{"formula": "orthorhombic ScInN₂", "sg": "Pmc2₁, orthorhombic", "xc": "GAM", "low-frequency dielectric constant": 13}
{"formula": "Pd8Ag", "sg": "I4/mmm", "xc": "DFT-PBEsol", "volume per atom [Å³ per atom]": 15}
{"formula": "trigonal ZrSn₃S₈", "sg": "P3m1, trigonal", "xc": "PET-MAD-S 1.6+D3(BJ) (machine-learned potential)", "ΔE_f [eV per atom]": -0.9}
{"formula": "rhombohedral Al₈PAs₇", "sg": "R3, rhombohedral", "case": "neutral phosphorus self-interstitial, 64-atom host supercell", "xc": "DFT-r2SCAN", "largest atomic shift in the host crystal [Å]": 0.752}
{"formula": "trigonal SrSn₂Te₃(112̄0) surface", "sg": "P3̄m1, trigonal", "case": "t_film = 9.0 Å", "xc": "DFT-HSE06", "calculated band gap [eV]": 1.7}
{"formula": "monoclinic LiTlZnSe₂(0 1 0) surface", "sg": "C2/m, monoclinic", "case": "t_film = 6.2 Å", "xc": "DFT-HSE06", "calculated min. direct gap [eV]": 2.579}
{"formula": "monoclinic PbS (lead sulfide)", "sg": "P2₁/m, monoclinic", "case": "(0 1 0) surface, t_film = 8.0 Å", "experiment": "PbS (Fm-3m): ionisation energy 5 eV (photoemission threshold)", "xc": "EV93", "valence band maximum below the vacuum level [eV]": 4.3}
{"formula": "tetragonal Cd₂OTe(1 1 0) surface", "sg": "I4̄2d, tetragonal", "case": "t_film = 4.1 Å", "xc": "DFT-HSE06", "calculated band gap [eV]": 2.9}
{"formula": "monoclinic In₂Al₂AsSb₃", "sg": "Pm, monoclinic", "case": "neutral indium vacancy defect (next to 4 Sb), 32-atom cell, chemical potentials of the pure elements", "xc": "OFR2", "remark": "doubtful: it includes the strain energy of another functional's geometry", "defect formation enthalpy ΔH_f [eV]": 2.4}
{"formula": "monoclinic Ti₂Ta", "sg": "P2₁/m, monoclinic", "case": "silver replacing titanium (site 1 of 8), 1 out of 32", "xc": "DFT-HSE06", "remark": "doubtful: the cells may differ in a second way, such as a distortion that only some of them made, so their differences needn't come from the stated change", "substitution energy [eV]": 0.4}
{"formula": "tetragonal BaCaGa(1 0 1) surface", "sg": "P4/nmm, tetragonal", "case": "t_film = 17.2 Å", "xc": "rVV10", "N(E) within ~0.2 eV of E_F [states/eV per atom]": 1.541}
{"formula": "Zr3CoNi2Al3", "sg": "P-62m", "xc": "SevenNet-0 (machine-learned potential)", "volume per atom [Å³ per atom]": 16}